First-principles data

amorphous SiO2 with 4.1 Si-CH3 per nm², reacted hexafluoroacetylacetone (enol) (turned into C6H5F6O2 (with CH3 from the slab, on Si)), coverage 0.69 per nm² | r2SCAN on r2SCAN+rVV10 geometries (remark: one small patch, and a learned potential made the glass; other products may be lower) | shift of the vacuum level by the adsorbate (relative to the adsorbate-free surface) 0.15 eV
clean α-Al2O3(0001), reacted SiHCl3 (split into Cl2HSi (on Al and O) and Cl (on Al)), coverage 0.73 per nm² | r2SCAN on r2SCAN+rVV10 geometries (remark: other products may be lower) | shift of the vacuum level by the adsorbate (relative to the adsorbate-free surface) 0.27 eV
bare Si(100) slab with p(2×2) dimer buckling, reacted GaMe3 (split into C2H6Ga (on Si) and CH3 (on Si)), coverage 0.85 per nm² | r2SCAN on r2SCAN+rVV10 geometries (remark: other products may be lower) | shift of the vacuum level by the adsorbate (relative to the adsorbate-free surface) -0.56 eV
clean m-ZrO2(-111), reacted Si2Cl6 (split into Cl4Si2 (on O and Zr) and 2 × Cl (on Zr)), coverage 0.75 per nm² | r2SCAN on r2SCAN+rVV10 geometries (remark: other products may be lower) | shift of the vacuum level by the adsorbate (relative to the adsorbate-free surface) 0.26 eV